First-principles data

## cubic MnPd2Ga (space group Fm-3m)
MACE-MPA-0 (machine-learned potential) results
formation energy: -0.49 eV/atom
observed: formation enthalpy -218 kJ/mol (L21)

## cubic Co3InC (space group Pm-3m)
HSE results
remark: doubtful: the cells may be in different spin or electronic states, so their differences needn't come from the stated change
volume: 10.7 Å³/atom